Computed values

## monoclinic gallia, N_{O}–Mg_{Ga} complex, charge +3, spin 1/2, on the O site with 3 Ga at a mean 1.91 Å and the Ga site with 6 O at a mean 2.00 Å, about C1 symmetry, nucleus: Ga with 3 O at 1.78 to 1.81 Å and 1 N at 2.17 Å, 2.17 Å from the atom with the most spin
HSE06 results
⁶⁹Ga quadrupolar coupling constant C_Q: 71.7 MHz
asymmetry parameter η: 0.05
integrated spin magnetization in the atom's Voronoi volume: 0.001 electrons
integrated s spin density inside the atomic PAW sphere: -0.002 electrons
local p-channel spin population (PAW-sphere projection): -0.002 electrons
N_d↑ − N_d↓ in the atom's PAW sphere: 0.005 electrons

## GaN (gallium(III) nitride), Va_{Ga}–Sn_{Ga} complex, charge +1, spin 3/2, about Cs symmetry, nucleus: Ga with 4 N at 1.93 to 1.95 Å, 1.93 Å from the atom with the most spin, mean of 2 alike, the lower in isotropic coupling's size of 2 such
r2SCAN on HSE06 geometries results
remark: the ground state is unsure
⁶⁹Ga quadrupolar coupling constant C_Q: 10.6 MHz
integrated spin magnetization in the atom's Voronoi volume: -0.007 electrons

## α-aluminium oxide (space group R-3c), Y_{Al}–Ga_{Al} complex, charge -1, spin 1/2, about C1 symmetry, nucleus: Ga with 4 O at 1.88 to 2.23 Å, part of the defect and with the most spin
DD-PBE0 on HSE06 geometries results
remark: this charge is never the stable one; the sign means little, as η is near 1
⁶⁹Ga quadrupolar coupling constant C_Q: 30.0 MHz